{"compound": "NiPdGe", "space_group": "P4/nmm", "system": "Au_Pd, doped with 25% gold", "method": "vdW-DF-cx", "density of electronic states g(E) within roughly 0.4 eV on either side of the Fermi level [states/eV per atom]": 0.397}
{"compound": "Ti2Mo2HfS5Se5", "space_group": "Cm", "method": "r2SCAN+rVV10", "ΔH_f [eV atom⁻¹]": -1.1}
{"compound": "CoKRb2H6", "space_group": "Fm-3m", "system": "neutral V_H, cell size N_atoms = 40", "method": "r2SCAN", "M_tot per cell [Bohr magnetons]": 1, "highest spin magnetic moment among all atomic sites [Bohr magnetons]": 0.639}
{"compound": "WMnO4", "space_group": "Cmcm", "system": "neutral V_O (3-fold site), cell size N_atoms = 36", "method": "r2SCAN", "remark": "not the ground state", "M_tot per cell [Bohr magnetons]": 30, "highest spin magnetic moment among all atomic sites [Bohr magnetons]": 4.330}
{"compound": "Y2O3", "system": "slab model of the (001) surface, thickness ≈ 13 Å, Sc substituted for the outermost Y", "method": "HSE06", "computed E_g [eV]": 4.8}
{"compound": "Ba6PN2(010) surface", "space_group": "C2/m", "system": "t_film = 4.1 Å", "method": "PBEsol", "surface energy γ [J m⁻²]": 0.3}
{"compound": "CrFeCo2", "space_group": "I-4m2", "system": "(100) surface, 5.2 Å film", "method": "PBEsol", "remark": "doubtful", "surface energy γ [J m⁻²]": 3.3}
{"compound": "rock-salt SrPo(001) surface", "system": "t_film = 6.8 Å", "method": "LDA", "EA [eV]": 3.2}
{"compound": "AuAsTe", "space_group": "C2/m", "method": "WC", "density of electronic states g(E) within roughly 0.2 eV on either side of the Fermi level [states/eV per atom]": 0.308}
{"compound": "Sn9Y2Sr", "space_group": "P4/mmm", "system": "Al_Sn (site 1 of 4), 1 of 18 replaced", "method": "r2SCAN", "remark": "doubtful: the k-mesh, or the interpolation on it, may be too coarse", "lattice parameter a [Å]": 4.728, "unit-cell edge length c [Å]": 14.13}
{"compound": "BiCa4Sb3O14", "space_group": "C2/m", "method": "PBEsol", "ΔH_f [eV atom⁻¹]": -2.1}
{"compound": "AlCr2Ti2C3 MAX phase", "method": "PBEsol", "lattice parameter a [Å]": 2.932, "unit-cell edge length c [Å]": 22.54}
{"compound": "In2SeS", "space_group": "Pmn21", "method": "rVV10", "ΔH_f [eV atom⁻¹]": -0.5}
{"compound": "Ru2CoCuAl2", "space_group": "P4/mmm", "method": "PBEsol", "lattice parameter a [Å]": 2.893, "unit-cell edge length c [Å]": 8.856, "density [g/cc]": 8.482, "mean nearest-neighbor separation [Å]": 2.511, "smallest interatomic separation [Å]": 2.474}
{"compound": "SnIn5Ag2(010) surface", "space_group": "Cm", "system": "t_film = 4.8 Å", "method": "PBEsol", "surface energy γ [J m⁻²]": 0.6}
{"compound": "Ni4Co4Fe(001) surface", "space_group": "I4/mmm", "system": "t_film = 5.2 Å", "method": "LDA", "density of electronic states g(E) within roughly 0.2 eV on either side of the Fermi level [states/eV per atom]": 1.554, "degree of spin polarisation around E_F [%]": -73.59, "highest spin magnetic moment among all atomic sites [Bohr magnetons]": 3.060}
{"compound": "AlV6Ge", "space_group": "Pm-3", "method": "HSE06", "density of electronic states g(E) within roughly 0.4 eV on either side of the Fermi level [states/eV per atom]": 0.774, "degree of spin polarisation around E_F [%]": -39.45, "highest spin magnetic moment among all atomic sites [Bohr magnetons]": 0.375}
{"compound": "SnGe2", "space_group": "C2/m", "method": "WC", "density of electronic states g(E) within roughly 0.4 eV on either side of the Fermi level [states/eV per atom]": 0.088}
{"compound": "VCaAs2O8(100) surface", "space_group": "C2/m", "system": "t_film = 8.0 Å", "method": "HSEsol", "highest spin magnetic moment among all atomic sites [Bohr magnetons]": 0.315}
{"compound": "Al2Mg2S2Se3", "space_group": "P-3m1", "method": "rVV10", "remark": "without LO-TO splitting", "maximum zone-center phonon frequency (no LO-TO splitting) [1/cm]": 545}
{"compound": "A15 CoV3", "system": "W_V, 1 of 24 replaced", "method": "HSE06", "density of electronic states g(E) within roughly 0.4 eV on either side of the Fermi level [states/eV per atom]": 0.613}
{"compound": "Hg2Sn4Se3Te3", "space_group": "Pm", "method": "r2SCAN", "computed E_g [eV]": 0.6}
{"compound": "AlKSe2", "space_group": "C2/c", "method": "HSE06", "energy at which optical absorption first reaches 10 per micrometre [eV]": 4.810, "reflectance at 589 nm [%]": 11.65, "refractive index at a wavelength of 589 nm": 2.037, "extinction coefficient at 589 nm": 0.000, "refractive index at a wavelength of 193 nm": 2.538, "extinction coefficient at 193 nm": 1.172}
{"compound": "IrAl3", "space_group": "P63/mmc", "system": "In substituting for Ir, 12.5% In", "method": "LDA", "density of electronic states g(E) within roughly 0.4 eV on either side of the Fermi level [states/eV per atom]": 0.243}